DFT results

Within r2SCAN meta-GGA, H interstitial near the amorphous HfO2/amorphous SiO2 interface (within amorphous SiO2, 0.5 Å off interface 2, attached to 1 O in charge state q = +1, to 1 Si in charge state q = -1) (remark: one site in one model; a metastable level in HSE06; the H stays a proton, with its electrons on the stack's own atoms; the same calculation in HSE06 missed its lab check) is found to have a (0/-1) charge transition level above the VBM of amorphous HfO2 of 1.74 eV.